compound  case  theory  remark  log10 of an upper bound on the rate constant in cm³ molecule⁻¹ s⁻¹ (100 °C, high-pressure limit)  log10 of an upper bound on the rate constant in cm³ molecule⁻¹ s⁻¹ (200 °C, high-pressure limit)  log10 of an upper bound on the rate constant in cm³ molecule⁻¹ s⁻¹ (300 °C, high-pressure limit)  log10 of an upper bound on the rate constant in cm³ molecule⁻¹ s⁻¹ (400 °C, high-pressure limit)
gas-phase ligand exchange ScCp2Cl + Al(CH3)3 → Sc(CH3)Cp2 + Al(CH3)2Cl  -  collision-limit rate theory on PBE0-D3(BJ)//ωB97X-D3(BJ)  not checked against measurements; no saddle was found, and the real rate may be far lower  -18.3  -16.3  -15.0  -14.1
exchange reaction Hf(CH$_{3}$)$_{3}$I(g) + Al(CH$_{3}$)$_{3}$(g) → Hf(CH$_{3}$)$_{4}$(g) + Al(CH$_{3}$)$_{2}$I(g)  -  collision-limit rate theory on CCSD(T)//ωB97X-D3(BJ)  not checked against measurements; no saddle was found, and the real rate may be far lower  -15.3  -14.0  -13.1  -12.5
exchange reaction Al(C$_{2}$H$_{5}$)F$_{2}$(g) + Zn(C$_{2}$H$_{5}$)$_{2}$(g) → Al(C$_{2}$H$_{5}$)$_{2}$F(g) + Zn(C$_{2}$H$_{5}$)F(g)  -  collision-limit rate theory on r2SCAN-D4//ωB97X-D3(BJ)  not checked against measurements; no saddle was found, and the real rate may be far lower; one step's saddle wasn't found in DFT  -20.1  -17.8  -16.3  -15.3
gas-phase abstraction Sc(Me-amd)3 + OH → Sc(CH3NC(CH3)NCH2)(Me-amd)2 + H2O  Me-amd: N,N'-dimethylacetamidinate  collision theory for hard spheres 5 Å across  not checked against measurements; no saddle was found, and the real rate may be far lower  -9.3  -9.2  -9.2  -9.1
protonolysis channel of the gas-phase RhCl(PF₃)₂ + CH₃CH(CH₃)OH reaction leading to Rh(CH₃CH(CH₃)O)(PF₃)₂ + HCl  -  collision-limit rate theory on PBE0-D3(BJ)//ωB97X-D3(BJ)  the same calculation in ωB97M-V missed its lab check on rates; no saddle was found, and the real rate may be far lower  -22.5  -20.2  -18.7  -17.6